First-principles data

## single missing O atom in a stack of amorphous HfO2 between two TiN(001) electrodes with 5.2 further O atoms per nm², interface 2, a-HfO2 side, 8.0 Å from the electrode's surface plane, site bonded to 4 Hf, 8.6×10¹³ /cm²
LAK results
remark: one site in one model; only metastable here; includes a wider rearrangement of the stack; not checked against measurements
defect formation energy for electrons exchanged with the electrode Fermi level, with respect to O2 molecules: 5.01 eV
E(O in the electrode on an inner N site, that N displaced towards or into the interface) − E(O at this site): 5.64 eV
O transfer energy from this site to the nearer interface (negative = favourable): 3.40 eV